Q: What does scalar-relativistic r2SCAN give for a free pair of neutral rubidium and technetium atoms (lowest electronic state found, spin-unrestricted)?
A: The expectation value of S² (0.8 Å apart) is 0.00, the expectation value of S² (0.9 Å apart) is 0.00, the expectation value of S² (1 Å apart) is 0.00, the expectation value of S² (1.1 Å apart) is 2.01, the expectation value of S² (1.2 Å apart) is 2.01 and the expectation value of S² (1.3 Å apart) is 2.01.

Q: What does scalar-relativistic r2SCAN give for an isolated pair of neutral Ne and Kr atoms (lowest electronic state found, spin-unrestricted)?
A: The expectation value of S² (1 Å apart) is 0.00, the expectation value of S² (1.1 Å apart) is 0.00, the expectation value of S² (1.2 Å apart) is 0.00, the expectation value of S² (1.3 Å apart) is 0.00, the expectation value of S² (1.4 Å apart) is 0.00 and the expectation value of S² (1.5 Å apart) is 0.00.

Q: What does scalar-relativistic r2SCAN give for an isolated pair of neutral Be and Cr atoms (lowest electronic state found, spin-unrestricted)?
A: The expectation value of S² (1.3 Å apart) is 6.24, the expectation value of S² (1.4 Å apart) is 6.31, the expectation value of S² (1.5 Å apart) is 6.40, the expectation value of S² (1.6 Å apart) is 6.52, the expectation value of S² (1.8 Å apart) is 12.02 and the expectation value of S² (2 Å apart) is 12.03.

Q: What does scalar-relativistic r2SCAN give for a free pair of neutral antimony and lead atoms (lowest electronic state found, spin-unrestricted)?
A: The expectation value of S² (0.4 Å apart) is 3.76, the expectation value of S² (0.45 Å apart) is 3.76, the expectation value of S² (0.5 Å apart) is 3.76, the expectation value of S² (0.6 Å apart) is 8.76, the expectation value of S² (0.7 Å apart) is 3.76 and the expectation value of S² (0.8 Å apart) is 3.76.

Q: What does scalar-relativistic r2SCAN give for a free pair of neutral hydrogen and lanthanum atoms (lowest electronic state found, spin-unrestricted)?
A: The expectation value of S² (0.6 Å apart) is 0.47, the expectation value of S² (0.7 Å apart) is 0.19, the expectation value of S² (0.8 Å apart) is 0.00, the expectation value of S² (0.9 Å apart) is 0.00, the expectation value of S² (1 Å apart) is 0.00 and the expectation value of S² (1.1 Å apart) is 0.00.

Task: estimate the scalar-relativistic r2SCAN result for a free pair of neutral chromium and bromine atoms (lowest electronic state found, spin-unrestricted).
Answer: expectation value of S² (1.2 Å apart) 8.76, expectation value of S² (1.3 Å apart) 8.77, expectation value of S² (1.4 Å apart) 8.77, expectation value of S² (1.5 Å apart) 8.77, expectation value of S² (1.6 Å apart) 8.77 and expectation value of S² (1.8 Å apart) 8.78

Q: What does scalar-relativistic r2SCAN give for an isolated pair of neutral In and Bi atoms (lowest electronic state found, spin-unrestricted)?
A: The expectation value of S² (0.9 Å apart) is 2.00, the expectation value of S² (1 Å apart) is 0.00, the expectation value of S² (1.1 Å apart) is 0.00, the expectation value of S² (1.2 Å apart) is 0.00, the expectation value of S² (1.3 Å apart) is 0.00 and the expectation value of S² (1.4 Å apart) is 0.00.

Task: estimate the scalar-relativistic r2SCAN result for an isolated pair of neutral Nb and Re atoms (lowest electronic state found, spin-unrestricted).
Answer: expectation value of S² (1.4 Å apart) 0.24, expectation value of S² (1.5 Å apart) 0.14, expectation value of S² (1.6 Å apart) 0.00, expectation value of S² (1.8 Å apart) 0.00 and expectation value of S² (2 Å apart) 1.18

Q: What does scalar-relativistic r2SCAN give for an isolated pair of neutral As and Mo atoms (lowest electronic state found, spin-unrestricted)?
A: The expectation value of S² (0.3 Å apart) is 0.75, the expectation value of S² (0.35 Å apart) is 0.75, the expectation value of S² (0.4 Å apart) is 0.75, the expectation value of S² (0.45 Å apart) is 3.76, the expectation value of S² (0.5 Å apart) is 0.75 and the expectation value of S² (0.6 Å apart) is 0.75.

Q: What does scalar-relativistic r2SCAN give for a free pair of neutral hydrogen and rhodium atoms (lowest electronic state found, spin-unrestricted)?
A: The expectation value of S² (0.6 Å apart) is 2.00, the expectation value of S² (0.7 Å apart) is 2.00, the expectation value of S² (0.8 Å apart) is 2.00, the expectation value of S² (0.9 Å apart) is 2.00, the expectation value of S² (1 Å apart) is 2.00 and the expectation value of S² (1.1 Å apart) is 2.00.

Task: estimate the scalar-relativistic r2SCAN result for a free pair of neutral antimony and platinum atoms (lowest electronic state found, spin-unrestricted).
Answer: expectation value of S² (1.5 Å apart) 0.76, expectation value of S² (1.6 Å apart) 0.76, expectation value of S² (1.8 Å apart) 0.76, expectation value of S² (2 Å apart) 0.76 and expectation value of S² (2.2 Å apart) 0.76

Q: What does scalar-relativistic r2SCAN give for an isolated pair of neutral Sc and Y atoms (lowest electronic state found, spin-unrestricted)?
A: The expectation value of S² (2 Å apart) is 0.00, the expectation value of S² (2.2 Å apart) is 6.06 and the expectation value of S² (2.4 Å apart) is 6.20.

Q: What does scalar-relativistic r2SCAN give for a free pair of neutral potassium and chromium atoms (lowest electronic state found, spin-unrestricted)?
A: The expectation value of S² (0.5 Å apart) is 0.75, the expectation value of S² (0.6 Å apart) is 0.75, the expectation value of S² (0.7 Å apart) is 0.75, the expectation value of S² (0.8 Å apart) is 0.75, the expectation value of S² (0.9 Å apart) is 0.76 and the expectation value of S² (1 Å apart) is 3.76.

Task: estimate the scalar-relativistic r2SCAN result for a free pair of neutral silicon and potassium atoms (lowest electronic state found, spin-unrestricted).
Answer: expectation value of S² (0.45 Å apart) 0.75, expectation value of S² (0.5 Å apart) 0.75, expectation value of S² (0.6 Å apart) 0.75, expectation value of S² (0.7 Å apart) 0.75, expectation value of S² (0.8 Å apart) 3.77 and expectation value of S² (0.9 Å apart) 3.78

Task: estimate the scalar-relativistic r2SCAN result for an isolated pair of neutral S and Ba atoms (lowest electronic state found, spin-unrestricted).
Answer: expectation value of S² (2 Å apart) 0.00 and expectation value of S² (2.2 Å apart) 0.00

Q: What does scalar-relativistic r2SCAN give for a free pair of neutral zinc and technetium atoms (lowest electronic state found, spin-unrestricted)?
A: The expectation value of S² (0.3 Å apart) is 0.76, the expectation value of S² (0.35 Å apart) is 0.76, the expectation value of S² (0.4 Å apart) is 0.76, the expectation value of S² (0.45 Å apart) is 0.76, the expectation value of S² (0.5 Å apart) is 0.76 and the expectation value of S² (0.6 Å apart) is 0.76.

Q: What does scalar-relativistic r2SCAN give for a free pair of neutral chlorine and thallium atoms (lowest electronic state found, spin-unrestricted)?
A: The expectation value of S² (2.2 Å apart) is 0.00.

Task: estimate the scalar-relativistic r2SCAN result for an isolated pair of neutral Ti and Ge atoms (lowest electronic state found, spin-unrestricted).
Answer: expectation value of S² (2 Å apart) 6.06 and expectation value of S² (2.2 Å apart) 6.02

Q: What does scalar-relativistic r2SCAN give for a free pair of neutral molybdenum and thallium atoms (lowest electronic state found, spin-unrestricted)?
A: The expectation value of S² (1.5 Å apart) is 4.00, the expectation value of S² (1.6 Å apart) is 3.96, the expectation value of S² (1.8 Å apart) is 3.96, the expectation value of S² (2 Å apart) is 8.93, the expectation value of S² (2.2 Å apart) is 9.03 and the expectation value of S² (2.4 Å apart) is 9.16.

Q: What does scalar-relativistic r2SCAN give for a free pair of neutral selenium and yttrium atoms (lowest electronic state found, spin-unrestricted)?
A: The expectation value of S² (1.3 Å apart) is 3.76, the expectation value of S² (1.4 Å apart) is 3.75, the expectation value of S² (1.5 Å apart) is 3.76, the expectation value of S² (1.6 Å apart) is 0.75, the expectation value of S² (1.8 Å apart) is 0.75 and the expectation value of S² (2 Å apart) is 0.75.

Q: What does scalar-relativistic r2SCAN give for a free pair of neutral chlorine and iron atoms (lowest electronic state found, spin-unrestricted)?
A: The expectation value of S² (0.2 Å apart) is 0.75, the expectation value of S² (0.25 Å apart) is 0.77, the expectation value of S² (0.3 Å apart) is 0.78, the expectation value of S² (0.35 Å apart) is 0.76, the expectation value of S² (0.4 Å apart) is 0.76 and the expectation value of S² (0.45 Å apart) is 0.75.

Task: estimate the scalar-relativistic r2SCAN result for a free pair of neutral vanadium and indium atoms (lowest electronic state found, spin-unrestricted).
Answer: expectation value of S² (0.6 Å apart) 2.02, expectation value of S² (0.7 Å apart) 2.02, expectation value of S² (0.8 Å apart) 2.02, expectation value of S² (0.9 Å apart) 2.02, expectation value of S² (1 Å apart) 2.02 and expectation value of S² (1.1 Å apart) 6.01

Q: What does scalar-relativistic r2SCAN give for a free pair of neutral krypton and mercury atoms (lowest electronic state found, spin-unrestricted)?
A: The expectation value of S² (2.4 Å apart) is 0.00, the expectation value of S² (2.6 Å apart) is 0.00, the expectation value of S² (2.8 Å apart) is 0.00, the expectation value of S² (3 Å apart) is 0.00, the expectation value of S² (3.25 Å apart) is 0.00 and the expectation value of S² (3.5 Å apart) is 0.00.

Task: estimate the scalar-relativistic r2SCAN result for a free pair of neutral cobalt and molybdenum atoms (lowest electronic state found, spin-unrestricted).
Answer: expectation value of S² (0.25 Å apart) 0.75, expectation value of S² (0.3 Å apart) 0.76, expectation value of S² (0.35 Å apart) 0.76, expectation value of S² (0.4 Å apart) 0.76, expectation value of S² (0.45 Å apart) 0.76 and expectation value of S² (0.5 Å apart) 0.76